Computed values

* N1 Ta2 (No. 162), solute Mg atoms, rich limits set by the pure elements or spontaneous vacancies, ignoring other compounds: optB86b-vdW on r²SCAN geometries (remark: the same calculation in r2SCAN missed its lab check) equilibrium activation energy for diffusion by the Ta vacancy mechanism, relative to its most stable site (Ta-rich limit) 6.35 eV, N-rich equilibrium activation enthalpy of diffusion via V_Ta, with its most stable site as the zero of energy 4.80 eV
* N1 Ta1 (No. 189), solute Ir atoms, rich limits set by the pure elements or spontaneous vacancies, ignoring other compounds: PBEsol on r²SCAN geometries (remark: the same calculation in r2SCAN missed its lab check; may not be converged with the cell's size; this route is in doubt) equilibrium activation energy for diffusion by the Ta vacancy mechanism, relative to its most stable site (Ta-rich limit) 6.53 eV, N-rich equilibrium activation enthalpy of diffusion via V_Ta, with its most stable site as the zero of energy 3.84 eV